Calculated properties

spin-polarized r²SCAN+rVV10 on geometries relaxed without spin gives a shorted metal-ferroelectric-metal structure of Pca2_1 Hf<sub>0.5</sub>Zr<sub>0.5</sub>O<sub>2</sub>(001) with Ti-terminated TiN(111) as top and bottom electrodes (8 cation planes thick, ordered alloy, rock-salt TiN strained to fit the film, abrupt single-domain model, polarization counted from cubic fluorite, polarized from bottom to top, with one added O atom in the top electrode, one per 79 Å², neutral cell) (remark: not checked against measurements; an electrode reconstructed; the defect may be spread over several sites; the film became distorted at an interface) a formation energy of the added O (relative to O2 at 0 K, uncorrected) of -5.02 eV.
r²SCAN molecular dynamics gives one impact of a neutral 25 eV H atom on single-layer WSe<sub>2</sub> nanosheet (incident along the normal, aimed at a point 0.1 Å from the highest W atom, on a line that passes 1.84 Å from Se at the top and 1.87 Å from Se at the top, slab at 0 K, depths below the host's highest atom, negative above it) (remark: one trajectory, not a mean) a depth of the projectile (at 0.1 fs) of -2.56 Å, a depth of the projectile (at 1 fs) of -1.93 Å, a depth of the projectile (at 1.9 fs) of -1.30 Å, a depth of the projectile (at 2.9 fs) of -0.67 Å, a depth of the projectile (at 3.8 fs) of -0.04 Å and a depth of the projectile (at 4.7 fs) of 0.58 Å.
LAK predicts that ReCoB [Pnma, #62] (remark: not checked against measurements; the lattice has imaginary phonons at 295 K in one or more functionals) has a Fermi surface area summed over both spins of 22.2 Å⁻², a mean Fermi velocity of 2.47 ×10⁵ m/s and a density of states at the Fermi level of 0.595 states/(eV atom).
r²SCAN predicts that interstitial carbon close to the interface of Al<sub>2</sub>O<sub>3</sub> with the (0001) face of 4H-SiC (4.0 Å into the amorphous Al2O3 from interface 2, the C face, (000-1), of 4H-SiC against Al2O3, bonded to 1 Al + 2 O at charge +2, bonded to 5 Al at charge -4, Fermi level at the VBM of 4H-SiC, against graphite) (remark: one site in one model; includes a wider rearrangement of the stack; not converged with the cell's size; its depth differs with its charge; not checked against measurements) has a formation energy (charge -1) of 5.73 eV.